DFT results

Crystal & Case & Functional & Remark & Mean bond length ⟨r⟩ of the stretching bonds [Å] & Bond-projected interatomic force constant in Cartesian coordinates [eV/Å²] & Share of the assigned vibration in the band [%] \\
\hline
hydroxylated monoclinic HfO2(-111), with 2.3 terminal OH and 2.3 bridging OH per nm² & band of the Si-C stretch of CH2 bonded to C and Si (one mode per cell) at the reacting site after the step O-H* + Si(nPr)Cl3 → O-Si(nPr)Cl2* + HCl, 1.3 nm² cell & r2SCAN+rVV10 & the product may have lower forms & 1.890 & 12.1 & 53 \\